[B2GP-PLYP-D3(BJ)//ωB97X-D3(BJ)] the gas-phase ion-pair formation e⁻ + GaCl3(thf) → GaCl2(thf)⁺ + Cl⁻ + e⁻, thf: tetrahydrofuran (remark: not checked against measurements): thermochemical threshold energy at 0 K = 7.23 eV
[PBE0-D3(BJ)//ωB97X-D3(BJ)] dissociative ionization of gaseous MoH2F3 by electron impact to give rearranged MoH2F2⁺, neutral F and 2 outgoing electrons (remark: not checked against measurements): thermochemical threshold energy at 0 K = 13.28 eV
[B2GP-PLYP-D3(BJ)//ωB97X-D3(BJ)] gas-phase dissociative electron attachment e⁻ + GeMe3(Me-amd) → GeMe3⁻ + Me-amd, Me-amd: N,N'-dimethylacetamidinato (remark: not checked against measurements): thermochemical threshold energy at 0 K = 2.39 eV
[r2SCAN-D4//ωB97X-D3(BJ)] the gas-phase ion-pair formation e⁻ + SbH2Me → SbH2⁻ + CH3⁺ + e⁻ (remark: not checked against measurements): thermochemical threshold energy at 0 K = 11.05 eV